{"compound": "gaseous FeCpMe(CO)2", "system": "name: dicarbonyl(cyclopentadienyl)(methyl)iron", "method": "binary-encounter-Bethe (BEB) theory on G0W0 levels//ωB97X-D3(BJ)", "remark": "not checked against measurements", "peak total electron-impact ionisation cross-section [Å²]": 24.8, "position of the maximum in the electron ionisation cross-section [eV]": 85}